Task: estimate the DFT-r2SCAN result for VNbO₄ in Pbcn, No. 60.
Answer: mass density 5.36 g/cc, energy above the lowest-energy combination of other phases 9 meV/atom and cohesive energy per atom 6.55 eV per atom

Q: What does DFT-r2SCAN give for BaLi₂Se₂ in P3̄m1, No. 164?
A: The mass density is 4.00 g/cc, the energy above the lowest-energy combination of other phases is 37 meV/atom and the cohesive energy per atom is 3.83 eV per atom.

Q: What does DFT-r2SCAN give for orthorhombic perovskite sodium uranate(V)?
A: The mass density is 7.29 g/cc, the energy above the lowest-energy combination of other phases is -54 meV/atom and the cohesive energy per atom is 6.15 eV per atom.
Measurements on it find a density of 7.2 g/cm³ (orthorhombic CaTiO3 type, X-ray density, X-ray powder diffraction).

Q: What does DFT-r2SCAN give for Ca3As2P in P-62m?
A: The mass density is 3.26 g/cc, the energy above the lowest-energy combination of other phases is -1 meV/atom and the cohesive energy per atom is 3.85 eV per atom.

Q: What does DFT-r2SCAN give for PtLu in Pnma, No. 62?
A: The mass density is 14.79 g/cc, the cohesive energy per atom is 6.36 eV per atom and the total density of states (TDOS) at EF is 0.52 per eV per atom.

Q: What does DFT-r2SCAN give for Mg₂TeSe in P4̄m2, No. 115?
A: The mass density is 3.55 g/cc, the energy above the lowest-energy combination of other phases is 24 meV/atom and the cohesive energy per atom is 3.30 eV per atom.

Task: estimate the r2SCAN+rVV10 result for Sc₂RbF₇ in Cmmm, No. 65.
Answer: mass density 3.63 g/cc, energy above the lowest-energy combination of other phases -12 meV/atom and cohesive energy per atom 5.65 eV per atom

Task: estimate the DFT-r2SCAN result for ilmenite-type calcium stannate.
Answer: mass density 5.14 g/cc, energy above the lowest-energy combination of other phases 13 meV/atom and cohesive energy per atom 5.26 eV per atom
In experiments on CaSnO3 (perovskite type, Pnma), the density is 5.572 g/cm³ (X-ray cell volume).

Task: estimate the r2SCAN+U result for Ni2Mn3O8 in C2/m.
Answer: mass density 5.26 g/cc and energy above the lowest-energy combination of other phases 29 meV/atom

Q: What does DFT-r2SCAN give for pyrochlore Ru₂Hg₂O₇?
A: The mass density is 8.89 g/cc, the energy above the lowest-energy combination of other phases is -59 meV/atom and the cohesive energy per atom is 3.90 eV per atom.

Task: estimate the DFT-r2SCAN result for ZnMn₂N in Cmcm, No. 63 (spin-paired calculation).
Answer: mass density 7.89 g/cc, cohesive energy per atom 3.01 eV per atom and total density of states (TDOS) at EF 1.229 per eV per atom

Q: What does DFT-r2SCAN give for Sn₃Ca₂O₈ in C2/m, No. 12?
A: The mass density is 5.20 g/cc, the energy above the lowest-energy combination of other phases is 17 meV/atom and the cohesive energy per atom is 5.16 eV per atom.

Task: estimate the DFT-r2SCAN result for barium magnesium fluoride in Cmc2₁, No. 36.
Answer: mass density 4.54 g/cc, energy above the lowest-energy combination of other phases 4 meV/atom and cohesive energy per atom 5.23 eV per atom
Measurements on it find a density of 4.5 g/cm³.

Task: estimate the optB86b-vdW result for AgHf in P4/nmm, No. 129.
Answer: mass density 12.44 g/cc, energy above the lowest-energy combination of other phases -29 meV/atom and total density of states (TDOS) at EF 0.53 per eV per atom

Task: estimate the DFT-r2SCAN result for HgMgCa₂S₄ in I4̄2m, No. 121.
Answer: mass density 3.28 g/cc, energy above the lowest-energy combination of other phases 205 meV/atom and cohesive energy per atom 3.77 eV per atom

Q: What does DFT-r2SCAN give for GaZn₂AgS₄ in Pmn2₁, No. 31?
A: The mass density is 4.41 g/cc, the energy above the lowest-energy combination of other phases is 8 meV/atom and the cohesive energy per atom is 3.36 eV per atom.

Q: What does r2SCAN+U give for Ni₂CsF₆ in Fd3̄m, No. 227?
A: The mass density is 4.62 g/cc and the energy above the lowest-energy combination of other phases is 0 meV/atom.

Task: estimate the r2SCAN+U result for nickel oxyhydroxide in Cm, No. 8.
Answer: mass density 4.64 g/cc and energy above the lowest-energy combination of other phases 41 meV/atom
Experiment gives NiO(OH) (β) a density of 4.62 g/cm³ (powder, X-ray diffraction).

Task: estimate the r2SCAN+rVV10 result for Gd₃NSe₃ in Pnma, No. 62.
Answer: mass density 7.28 g/cc, energy above the lowest-energy combination of other phases -8 meV/atom and cohesive energy per atom 5.79 eV per atom

Q: What does rev-vdW-DF2 give for Sb2TeS2 in C2/m?
A: The mass density is 5.20 g/cc and the energy above the lowest-energy combination of other phases is 38 meV/atom.

Q: What does DFT-r2SCAN give for HgInPSe in R3m?
A: The mass density is 6.45 g/cc, the energy above the lowest-energy combination of other phases is 23 meV/atom and the cohesive energy per atom is 2.53 eV per atom.

Q: What does DFT-r2SCAN give for CaTiO3 in R-3 (no spin)?
A: The mass density is 3.73 g/cc and the cohesive energy per atom is 6.46 eV per atom.
Experiment gives CaTiO3 (perovskite, orthorhombic, Pnma) a density of 4.01 g/cm³.

Task: estimate the DFT-r2SCAN result for Y3Fe2Si3 in Cmcm.
Answer: mass density 5.09 g/cc, energy above the lowest-energy combination of other phases 39 meV/atom, cohesive energy per atom 5.10 eV per atom and total density of states (TDOS) at EF 0.38 per eV per atom

Task: estimate the DFT-r2SCAN result for BeCu₂GeSe₄ in I4̄, No. 82.
Answer: mass density 5.38 g/cc, energy above the lowest-energy combination of other phases 8 meV/atom and cohesive energy per atom 3.65 eV per atom

Q: What does DFT-PBEsol give for Zr4IrGa in P4/mcc?
A: The mass density is 8.77 g/cc, the energy above the lowest-energy combination of other phases is 23 meV/atom and the total density of states (TDOS) at EF is 1.37 per eV per atom.

Task: estimate the DFT-r2SCAN result for Rh₃Cr₃S₈ in P1̄, No. 2.
Answer: mass density 5.21 g/cc, energy above the lowest-energy combination of other phases 58 meV/atom, cohesive energy per atom 4.38 eV per atom and total density of states (TDOS) at EF 0.30 per eV per atom

Task: estimate the r2SCAN+rVV10 result for half-Heusler MgLiSb in F4̄3m, No. 216.
Answer: mass density 3.55 g/cc, energy above the lowest-energy combination of other phases 213 meV/atom and cohesive energy per atom 2.55 eV per atom

Q: What does DFT-r2SCAN give for Zn₂BaF₆ in P3̄1m, No. 162?
A: The mass density is 4.56 g/cc, the energy above the lowest-energy combination of other phases is 24 meV/atom and the cohesive energy per atom is 4.26 eV per atom.

Q: What does DFT-r2SCAN give for Pb₂TeSe in R3̄m, No. 166?
A: The mass density is 8.04 g/cc, the energy above the lowest-energy combination of other phases is 9 meV/atom and the cohesive energy per atom is 3.19 eV per atom.

Task: estimate the DFT-r2SCAN result for PtCd₂O₄ in Pbam, No. 55.
Answer: mass density 9.37 g/cc, energy above the lowest-energy combination of other phases -22 meV/atom and cohesive energy per atom 3.80 eV per atom

Q: What does DFT-r2SCAN give for CaLaNiFeO6 in Pc?
A: The mass density is 5.90 g/cc, the energy above the lowest-energy combination of other phases is -6 meV/atom and the cohesive energy per atom is 5.63 eV per atom.

Q: What does DFT-r2SCAN give for FeNb₄P in P4/nbm, No. 125?
A: The mass density is 8.05 g/cc, the energy above the lowest-energy combination of other phases is -10 meV/atom, the cohesive energy per atom is 6.13 eV per atom and the total density of states (TDOS) at EF is 0.64 per eV per atom.